Calculated properties

With PBEsol+DMFT, we obtain for a (100) slab of Mn$_3$Si (space group Pmmn, orthorhombic) (thickness t = 8.2 Å) a largest long-lived d-shell local moment in the paramagnetic state of 1.866 Bohr magnetons, a maximum equal-time d-shell moment of 2.656 Bohr magnetons and a mass enhancement factor of 3.021.